Computed values

When CaGa3Pd2 [P6/mmm] is calculated with PBEsol, the bulk modulus is 103 GPa.
We ran PET-OMat-S (machine-learned potential) on AgCu2Sn [P4mm] and found that its bulk modulus is 83 GPa.
When CHf2Si [P63/mmc] is calculated with MACE-MPA-0 (machine-learned potential), the bulk modulus is 165 GPa.
When BiBr6CdCs [P312] is calculated with SOGGA, the bulk modulus is 12 GPa.
When Ca4MgZnP2As2 [Cm] is calculated with MACE-MPA-0 (machine-learned potential), the bulk modulus is 50 GPa.
We ran rVV10 on Mo3S2Se6Ti [P3m1] and found that its bulk modulus is 49 GPa.
We ran PBEsol on Cd3MgPd6Si2 [R3m] and found that its bulk modulus is 145 GPa.
When Co2FeMnNi8 [Fmm2] is calculated with MEAM (force field), the bulk modulus is 189 GPa.
When AsO6SbSn [P312] is calculated with HSE06, the bulk modulus is 117 GPa.
When HfTa2N [P4/nmm] is calculated with PBEsol, the bulk modulus is 228 GPa.
When CdRh2Sn3 [Fmmm] is calculated with PET-MAD-S 1.6 (machine-learned potential), the bulk modulus is 97 GPa.
We ran PET-OMAD-S (machine-learned potential) on CsSiH2 [C2] and found that its bulk modulus is 9 GPa.
We ran PET-MAD-S 1.6+D3(BJ) (machine-learned potential) on Br6HfRu [P-31m] and found that its bulk modulus is 15 GPa.
When CGa3N3Sn [Pm] is calculated with PBEsol, the bulk modulus is 167 GPa.
We ran PBEsol on Ca4Ni [Pm-3m] and found that its bulk modulus is 26 GPa.
When Ag2Ba2Cd2S5 [C2/m] is calculated with PBEsol, the bulk modulus is 46 GPa.